Simulation summary

rhombohedral BiAlO3 (R3c) by HSE06 with spin-orbit coupling => calculated bandgap energy 3.71 eV
(211)-oriented NiCu₃ surface (Pm3̄m, no. 221), spin-restricted by DFT (r2SCAN) => workfunction 4.66 eV
BaCeGd₁₁Cu₃O₂₄ (P1, no. 1) by hybrid DFT (HSE06) => enthalpy of formation -2.87 eV per atom
Cs₂PbW₃O₁₂ (R32, no. 155) by DFT (r2SCAN) => cell volume per atom 16.1 Å³/atom
Ba₂Sr₂Ga₂TiTeO₁₂ (R3̄m, no. 166) by DFT (r2SCAN) => calculated E_g (direct) 3.63 eV
(311)-oriented η-carbide-type Ti₄Ir₂O surface by DFT (r2SCAN) => surface energy 2.34 J m-2
Sn₁₂Ge₁₁TeO₄₈ (P2/m, no. 10) by B3LYP => calculated E_gap with SO coupling 1.86 eV
Ag₂O(SO₄)₂ (I4₁md, no. 109) by DFT (r2SCAN) => volumetric mass density 3.03 g cm⁻³, energy relative to competing phases 162 meV atom⁻¹, E_coh per atom 3.64 eV per atom
LiCuGa₂O₄ (Pc, no. 7), spin-restricted by hybrid DFT (HSE06) => enthalpy of formation -1.71 eV per atom
Ti2SnO6 (I41/amd) by r2SCAN+U => net magnetization 0.00 μB per atom
Mg₃VO₄ (Cmmm, no. 65), neutral vacant vanadium site (Va(V)) by r2SCAN+U => ΔM_tot per vacancy 1 μB
Pt₃InGa₅ (Imm2, no. 44) by DFT (r2SCAN) => enthalpy of formation -0.60 eV per atom